Computed values

1. monoclinic HfO2 (P21/c), Se on O's site, threefold O site, neutral, Se relaxed off the site, 1e20 defects/cm³, averaged over directions: r²SCAN + T-matrix and Boltzmann transport (remark: this method missed its lab check; the host's anharmonic force constants fit less well than usual) LTC at room temperature with a 20 nm boundary MFP 4.53 W/m·K, LTC at room temperature with a 100 nm boundary MFP 6.68 W/m·K, LTC at room temperature with a 1000 nm boundary MFP 9.18 W/m·K
2. HfO2 (polar orthorhombic, Pca2_1) with Sr on 3.12% of cation sites and O-site vacancies of which 1.56% of O sites are compensating and 1.56% uncompensated, cell relaxed to zero stress, single Hf31SrO62 SQS, all units switched together via the tetragonal structure: r²SCAN+rVV10 (remark: the tetragonal structure is distorted) volume per cation site (TS) 33.51 Å3, calculated Eg (at the transition state) 1.89 eV